DFT results

According to r2SCAN, nitrogen incorporated on the oxygen sublattice (NO) in tetragonal Cu6InO8 (#139) (1 out of 16) has a unit-cell edge length a of 6.453 Å, a unit-cell edge length c of 9.123 Å, an average distance from the impurity site to the 3 nearest atoms of 1.880 Å and a relative change in mean atomic volume of -0.180 %. At the r2SCAN level, iron incorporated on the manganese sublattice (FeMn) in cubic manganese aluminum (#221) (1 out of 16) shows a unit-cell edge length a of 3.021 Å, an average distance from the impurity site to the 8 nearest atoms of 2.556 Å and a relative change in mean atomic volume of -1.018 %.